## AFE Pbca HfO₂ containing substitutional N (3.12% of anion sites) and compensating O vacancies (1.56% of O sites), no applied stress or strain, modeled with a Hf₃₂O₆₁N₂ cell
GGA-PBEsol results
remark: not checked against measurements
computed band gap Eg (counting any defect levels): 3.34 eV

## the gas-phase ligand exchange ZrCl4 + SiH2I2 → ZrCl3I + SiH2ClI
ωB97X-D3(BJ) results
Δ‡S at 298 K and 1 bar (singlet PES, referenced to separated reactants): -167.5 J/(mol K)
ZPVE term in the enthalpy barrier for the singlet channel with respect to infinitely separated reactants: 2.9 kJ/mol

## amorphous InGaZnO4, O atom (bonded to 1 In, 1 Ga and 1 Zn; 3.98 Å from the defect) at an O vacancy holding one H (charge -1; as H on metal; the missing O was bonded to 2 In, 1 Ga and 1 Zn; nearest metals Zn at 1.6 Å, Ga at 2.2 Å, In at 2.4 Å, Ga at 3.1 Å and In at 3.3 Å)
HSE06 on r2SCAN geometries results
remark: such values missed their lab check; a learned potential made the glass; metals trap two of the electrons, and in HSE06 such forms are almost never as stable as charge +1
C_Q (e²qQ/h) of ¹⁷O: 4.44 MHz

## first intermediate in the aqueous cleavage of the Hf-N bond of Hf(OH)3-NH2 (a cluster model of the oxidised surface of a nitride of Hf) by H2O2 (keeping its O-O bond), 3 further explicit waters, etchant at 1 mol/L, a path on which the metal first binds the new group; at this point: with the bond whole and a new group other than water on the metal
B3LYP-D4/C-PCM results
Hf–N(leaving group) distance: 2.395 Å

## pristine rutile TiO₂(110), ligand transfer O* + SOCl2 → O-SOCl* + Cl*, which hands Cl to a top Ti atom (originally bonded to 5 O), 1.15 nm² surface cell
transition-state theory on RPBE//r2SCAN+rVV10 results
remark: not checked against measurements; sensitive to the slab's thickness
base-10 logarithm of the forward rate per unoccupied site in s⁻¹, from the gas at 1 Torr, 350 °C: -6.7

## Ge(HO₂)₂(OH)₄²⁻ (aq), octahedral, singlet, ligand bound by 2 O, protonated at O ×2; ligand, in any protonation state: peroxide
B3LYP-D4/C-PCM with no outer waters results
distance from the germanium center to the ligand's closest coordinating oxygen: 1.988 Å
longest bond length from Ge to the ligand's O: 2.012 Å
shortest Ge–OH bond length: 1.871 Å
longest Ge–O(hydroxide) bond length: 1.918 Å

## O vacancy–H complex near the amorphous Al₂O₃/bixbyite In₂O₃(001) interface, 0.0 Å away from interface 1, within the bixbyite In₂O₃
HISS results
remark: one site in one model; the passivant doesn't stay bonded at the defect; a nearby site is lower; a lower state of another sort isn't counted; not checked against measurements
BE w.r.t. free H atom (EF at bixbyite In₂O₃ VB edge, positive = bound): 5.47 eV
hydrogen binding energy referenced to the isolated atom (Fermi energy at the center of the bixbyite In₂O₃ bandgap, positive if favorable): 3.70 eV

## amorphous SiO2 with 4.1 OH per nm², reaction O-H* + Hf(NMe2)4 → O-Hf(NMe2)3* + HNMe2 (Hf(NMe2)4 = tetrakis(dimethylamido)hafnium) at a full inhibitor layer of 2,2,6,6-tetramethyl-3,5-heptanedione (enol) (bound by Hthd + OH* → C11H19O2* + H2O; 1.4 per nm²), less one molecule per cell,, 1.45 nm² cell, gas at 10 Pa
transition-state theory on ωB97M-V//r2SCAN+rVV10 results
remark: not checked against measurements; one patch of a glass that a learned potential made; other bonds change too; the slab has a lower form; with estimated vibrations
EA (Arrhenius) for volatile product desorption at 250 °C: 1.99 eV
log10 k_des (k_des in s⁻¹) for the gaseous product at 250 °C: -2.4

## wurtzite InN in P6₃mc, C_N
HSE06 hybrid DFT results
remark: an unsure finite-size correction; this method missed its lab check
(0/-) level relative to the valence band maximum: 0.51 eV
(0/-) level's depth below the conduction band minimum: 0.16 eV

## bare Ru(0001) surface, reaction RuCp2 → C10H9Ru* + H* (by C-H scission; RuCp2 = bis(cyclopentadienyl)ruthenium) at a full inhibitor layer of butanethiol (bound by BuSH → C4H9S* + ½ H2; 5.7 per nm²), less one molecule per cell,, 1.57 nm² supercell
optB88-vdW//r2SCAN+rVV10 results
remark: not checked against measurements
E(adsorbed products) − E(separated reactants): 0.37 eV

## gas-phase dissociation BH2(OMe) → BH(OMe) + H
r2SCAN-D4//ωB97X-D3(BJ) results
remark: not checked against measurements
BDE at 0 K: 4.22 eV

## gas-phase dissociation GeCl3(dmp) → GeCl2(dmp) + Cl, dmp: 3-dimethylaminopropyl
PBE0-D3(BJ)//ωB97X-D3(BJ) results
remark: not checked against measurements
BDE at 0 K: 3.68 eV